Computed values

When the etch step *ReF2 + *F → ReF3(g) (the Re is an adatom, and takes F from the terrace) on F-covered Re(0001) (3.8 F atoms per nm² on the terrace) (1.05 nm² cell) is calculated with rev-vdW-DF2//r2SCAN+rVV10 (remark: not checked against measurements; a structure isn't fully relaxed), the reverse barrier (from the adsorbed products) is 0.51 eV.
When the ligand transfer F* + AlCl(CH3)2 → Cl* + AlF(CH3)2, which hands Cl to a top Si atom (originally bonded to 3 O and 1 F) on α-cristobalite SiO₂(101) slab with a surface concentration of 4.9 F atoms per nm² (1.63 nm² cell) is calculated with r2SCAN+rVV10 (remark: this method missed its lab check on barriers; a higher saddle may lie on the way; the by-product is still bonded; the saddle covers only part of the step), the reverse barrier (from the adsorbed products) is 0.18 eV.
We ran RPBE//r2SCAN+rVV10 on the reaction SiH2* → SiH* + H* (decomposition of an adsorbed fragment; the group's H moves to a surface Si atom that is bonded to its site) bridging neighbouring atoms of two dimers in one row (Si and Si) on otherwise adsorbate-free Si(001)-2×1 at −1.5% in-plane strain (2.29 nm² cell) (remark: r2SCAN+rVV10 missed its lab check on barriers; a spin crossing wasn't calculated; a state with two lone dangling bonds may have a lower, spin-polarized form; its electronic state is in doubt) and found that its reverse barrier is 0.71 eV.
We ran HSE06-D3(BJ)//r2SCAN+rVV10 on the reaction GeH3* + H* → GeH2* + H2(g) (elimination from an adsorbed fragment; the group's H leaves with the other site's H) at the two atoms of one dimer (Ge-GeH3 and Ge-H) on otherwise H-covered Si(001) with a (2×1) reconstruction (2.36 nm² cell) (remark: not checked against measurements; may be too high, as the path was followed without spin; the path's product lies well above the lowest) and found that its reverse barrier (from the adsorbed products) is 0.05 eV and its overall barrier (largest rise from any state to a later one, desorption included) is 2.24 eV.
We ran RPBE//r2SCAN+rVV10 on the reaction H* + H* → H2(g) (recombinative desorption) at two neighbouring top atoms (Ga-H and Ga-H) on H-covered GaN(0001), with one In atom in the nearest like top site that isn't bonded to the site (H on three top atoms in four, 1.05 nm² cell) (remark: r2SCAN+rVV10 missed its lab check on barriers; a state may be no true minimum) and found that its reverse barrier (from the adsorbed products) is 0.29 eV.
When the reaction O-H* + Hf(NMe2)4 → O-Hf(NMe2)3* + HNMe2 (first ligand exchange) on 4H-SiC(0001), with one OH on each top Si atom (0.98 nm² cell) is calculated with r2SCAN+rVV10 (remark: this method missed its lab check on barriers; a barrierless path may exist; a lower path may exist; on the hexagonally stacked one of this polytype's two terraces; other bonds change too), the reverse barrier (from the adsorbed products) is 1.20 eV.
When O vacancy near the amorphous Al₂O₃/amorphous InGaZn₄O₇ interface (2.2 Å into the amorphous InGaZn4O7 from interface 1, total charge +2, reaction: H in the O vacancy + H on a nearby anion → the vacancy + H2) is calculated with hybrid DFT (HSE06) (remark: one path at one site in one model; not checked against measurements), the reverse barrier is 0.32 eV.
When the etch step *AlCl + *O + HF(g) + HF(g) → *AlCl-F + *O-H + HF(g) (HF splitting its H-F bond over AlCl and O, with a second HF as the proton's relay) on chlorinated (0001) face of α-phase Al₂O₃ with surface densities of 5.1 nm⁻² for terminal Cl and 5.1 nm⁻² for μ-OH (1.37 nm² cell) is calculated with rev-vdW-DF2//r2SCAN+rVV10 (remark: not checked against measurements; a higher saddle may lie on the way; the saddle covers only a later part of the step; the saddle covers only part of the step), the reverse barrier (from the adsorbed products) is 0.29 eV.
When a Si dangling bond backed by two O and one Si near the SiO₂/Si(001) interface (model 2) (0.9 Å into the amorphous SiO2 from interface 1, total charge +1, reaction: Si-H → bare Si + H in a nearby bond) is calculated with hybrid DFT (HSE06) (remark: one path at one site in one model; this method missed its lab check), the reverse barrier is 0.58 eV.
We ran RPBE//r2SCAN+rVV10 on the ligand transfer O* + SOCl2 → O-SOCl* + Cl*, which hands Cl to a top Hf atom (originally bonded to 6 O) on clean m-HfO₂(-111) (1.31 nm² cell) (remark: not checked against measurements; a higher saddle may lie on the way; the ligand ends on another atom; the saddle covers only a later part of the step; the saddle covers only part of the step) and found that its reverse barrier is 1.43 eV.
We ran r2SCAN+rVV10 on the reaction Mg(C5H5)2(g) + H* → MgC5H5* + C5H6(g) (exchange with a surface group; the molecule's C atom bonds to the surface group's H atom, and the rest of the molecule stays on the surface) at a surface Al atom on AlN(0001) with adsorbed H (H on three top atoms in four, 1.00 nm² cell) (remark: not checked against measurements; the product isn't quite the equation's) and found that its reverse barrier (from the adsorbed products) is 2.54 eV.
We ran hybrid DFT (HSE06) on regular network O atom close to the interface of amorphous SiO₂ on amorphous InGaZnO₄ (2.2 Å into the amorphous InGaZnO4 from interface 1, total charge +1, reaction: O-H → H on another O, sought towards the channel's middle) (remark: one path at one site in one model; the products have a lower arrangement; not checked against measurements) and found that its reverse barrier is 0.40 eV and its reaction energy (final less initial state) is 0.12 eV.
When an O vacancy near the interface of amorphous HfO2 on amorphous InGaZn4O7 (2.7 Å into the amorphous InGaZn4O7 from interface 1, total charge 0, reaction: the O vacancy + H2 → 2 H on its cations) is calculated with DFT (r2SCAN) (remark: one path at one site in one model; may include a change elsewhere in the stack; a lower spin state wasn't relaxed; not checked against measurements), the reverse barrier is 1.16 eV.
We ran HISS on V_O defect in the interface region of HfSiO₄ on Si(001) (0.4 Å into the amorphous HfSiO4 from interface 1, the upper (001) face of Si against HfSiO4, total charge +1, reaction: H in the O vacancy → the vacancy + H on a nearby anion) (remark: one path at one site in one model; the products have a lower arrangement; not checked against measurements) and found that its reverse barrier is 0.46 eV and its reaction energy (final less initial state) is 1.62 eV.
When a near-interface dangling-bond defect on a Si atom bonded to three C atoms, in SiO₂ on the polar (0001)/(000-1) surfaces of 4H-SiC (0.8 Å into the 4H-SiC from interface 1, the Si face, (0001), of 4H-SiC against SiO2, total charge 0, reaction: Si-H → bare Si + H in a nearby bond) is calculated with RPBE (remark: one path at one site in one model; the bonds that change differ from those named; a lower spin state wasn't relaxed; the same calculation in HSE06 missed its lab check), the reverse barrier is 1.93 eV.
We ran RPBE//r2SCAN+rVV10 on the etch step *GaF3 + HCl(g) → *GaF3-Cl + H (on 1 O) (HCl splitting its H-Cl bond) on fluorinated β-Ga2O3(010), with 2.9 terminal F and 8.7 bridging F per nm² (1.37 nm² cell) (remark: not checked against measurements; other bonds change too; the product isn't quite the equation's; the surface is metastable, as it has a lower form) and found that its reverse barrier is 1.64 eV.
We ran HISS on a regular Si-O bond near the interface of SiO2 on Si0.75Ge0.25(001) strained to Si (0.6 Å into the Si0.75Ge0.25 from interface 1, total charge 0, reaction: Si-O + H2 → Si-H + H-O) (remark: one path at one site in one model; not checked against measurements) and found that its reverse barrier is 0.80 eV.
When the reaction SiH3* + H* → SiH2* + H2(g) (elimination from an adsorbed fragment; the group's H leaves with the other site's H) at two bonded surface atoms (Ge-SiH3 and Ge-H) on otherwise H-covered Ge(110) (1.36 nm² cell) is calculated with rev-vdW-DF2//r2SCAN+rVV10 (remark: not checked against measurements; other bonds change too), the reverse barrier (from the adsorbed products) is 0.77 eV.
When the ligand transfer F* + HBr → Br* + HF, which hands Br to a top Zn atom (originally bonded to 4 F and 1 O) on fluorinated ZnO(10-10) in the wurtzite structure, 11.9×10¹⁴ F/cm² (1.34 nm² cell) is calculated with RPBE//r2SCAN+rVV10 (remark: r2SCAN+rVV10 missed its lab check on barriers; a higher saddle may lie on the way; the saddle covers only a later part of the step; the saddle covers only part of the step; the surface is metastable, as it has a lower form), the reverse barrier (from the adsorbed products) is 0.92 eV.
We ran hybrid DFT (HSE06) on an O vacancy near the interface of amorphous HfO2 on amorphous In2O3 (0.6 Å into the amorphous In2O3 from interface 1, total charge +2, reaction: H in the O vacancy + H on a nearby anion → the vacancy + H2) (remark: one path at one site in one model; not checked against measurements) and found that its reverse barrier is 0.21 eV.
When the reaction N-H* + SiMe3(NEt2) → N-SiMe3* + HNEt2 (first ligand exchange) on β-Si₃N₄(0001) substrate with reactive-site densities of 6.0 NH₂/nm² and 6.0 NH/nm² (1.50 nm² cell) is calculated with rev-vdW-DF2//r2SCAN+rVV10 (remark: r2SCAN+rVV10 missed its lab check on barriers; a higher saddle may lie on the way; the by-product is still bonded), the reverse barrier (from the adsorbed products) is 0.06 eV.
When the ligand transfer F* + AlCl(CH3)2 → CH3* + AlFCl(CH3), which hands CH3 to the added Al atom (originally bonded to 5 F; already with 2 CH3 in place of as many F) on α-AlF₃(01-12) + 1 AlF₃ (1.92 nm² cell) is calculated with RPBE//r2SCAN+rVV10 (remark: r2SCAN+rVV10 missed its lab check on barriers; a higher saddle may lie on the way; other bonds change too), the reverse barrier (from the adsorbed products) is 1.45 eV and the overall barrier (largest rise from any state to a later one, desorption included) is 1.95 eV.
When the reaction H2(g) → H* + H* (dissociative adsorption) at the two atoms of one dimer (bare As and bare As) on bare (001) face of GaAs with the β-type centered (4×4) reconstruction (the dimer is the middle one of its block, 1.28 nm² cell) is calculated with rev-vdW-DF2//r2SCAN+rVV10 (remark: r2SCAN+rVV10 missed its lab check on barriers; other bonds change too), the reverse barrier is 0.84 eV.
We ran RPBE on an As DB (AsGaIn back-bonded) near Al₂O₃/In₀.₅Ga₀.₅As(001) with As termination (1.3 Å into the In0.5Ga0.5As from interface 1, the upper As-terminated (001) face of In0.5Ga0.5As against Al2O3, total charge 0, reaction: As-H + HF → As-F + H2) (remark: one path at one site in one model; an end point may not be fully relaxed; more than one step, with one saddle converged; not checked against measurements) and found that its reverse barrier is 1.02 eV.